Calculated properties

[rMS-RPBEl] Sc2TiPd3 in Cmmm (remark: doubtful: it includes the strain energy of another functional's geometry): heat of formation = -0.8 eV per atom
[hybrid DFT (HSE06)] Mg2PdZn in Immm, #71: calculated band-gap energy = 0.0 eV